{"compound": "CuNb3O8", "space_group": "P21/c", "system": "Nb on Cu's site", "method": "r2SCAN with HSE06 band edges", "remark": "further charges may be stable", "unpaired electrons (charge +4)": 0.00, "unpaired electrons (charge +3)": 1, "unpaired electrons (charge +1)": 1, "unpaired electrons (charge 0)": 0.00}
{"compound": "In3AlN4", "space_group": "Cm", "system": "(20-1) facet, In termination above N", "method": "r2SCAN", "mean surface energy [J/m²]": 1.95, "mean tensile surface stress averaged over directions [N/m]": 0.5}
{"compound": "SrMgF4", "space_group": "Cmc2_1", "system": "(010) facet, F termination above SrF, from the bulk band edges", "method": "HSE06", "ionization potential [eV]": 9.91}
{"compound": "Mg2GeO4", "space_group": "Pnma", "system": "Li on Mg's site, site 4a at 0 0 0", "method": "r2SCAN with HSE06 band edges", "remark": "further charges may be stable", "transition level above valence band (0/-1) [eV]": 1.78, "transition level below conduction band (0/-1) [eV]": 3.69}
{"compound": "Cu2ZnGe0.125Sn0.875S4", "space_group": "I-42m", "system": "disordered solid solution", "method": "HSE06", "gaps to the conduction edge at other points (zone-boundary point k = (0.5, 0.5, 0)) [eV]": 1.60}
{"compound": "BaLaAgTe3", "space_group": "Cmcm", "system": "(130) facet, Ag termination above BaTe", "method": "r2SCAN+rVV10", "theoretical gap at face [eV]": 1.29}
{"compound": "cubic BaSnO3", "system": "Sn_i center", "method": "r2SCAN with HSE06 band edges", "remark": "further charges may be stable", "unpaired electrons (charge +4)": 0.00, "unpaired electrons (charge +3)": 1, "unpaired electrons (charge +2)": 0.00}
{"compound": "SrIn2Se4", "space_group": "Fddd", "system": "v_Se center, 32h position, fractional coordinates 0.0, 0.09, 0.5", "method": "r2SCAN+rVV10 with HSE06 band edges", "remark": "further charges may be stable", "zero phonon line (hole capture at charge +1) [eV]": 1.40, "relaxation energy (hole capture at charge +1) [eV]": 1.23, "mean phonon energy (hole capture at charge +1) [meV]": 9, "lower bound on the Huang Rhys factor (hole capture at charge +1)": 131.6, "classical barrier to nonradiative capture (hole capture at charge +1) [eV]": 0.01}
{"compound": "Ba3Ru2O7", "space_group": "I4/mmm", "system": "(103) facet, O termination above RuO", "method": "r2SCAN", "work function [eV]": 4.48}
{"compound": "SnVSe4", "space_group": "C2/m", "method": "r2SCAN+rVV10", "exfoliation energy [meV/Å²]": 18.9, "exfoliation energy [meV/atom]": 75, "exfoliation energy from a better stacking [meV/Å²]": 19.8, "layer states at Fermi level [per eV per atom]": 0.25, "layer band overlap [eV]": 0.60}
{"compound": "nitratine (NaNO3)", "space_group": "R-3c", "system": "(10-11) surface, ending in half a plane of NaO2 over NO, from the bulk band edges", "method": "r2SCAN", "electron affinity [eV]": 2.99}
{"compound": "MgO", "system": "interstitial gold (Au_i) diffusion, rock-salt, q=-1", "method": "r2SCAN", "remark": "this method missed its lab check", "migration barrier (in all three dimensions) [eV]": 0.95}